{"compound": "Mg₁₆TeSe₁₂S₃", "space_group": "No. 194", "method": "r2SCAN", "compression modulus [GPa]": 67}
{"compound": "Tb2Ni2Zn", "space_group": "Immm", "method": "r2SCAN", "compression modulus [GPa]": 95}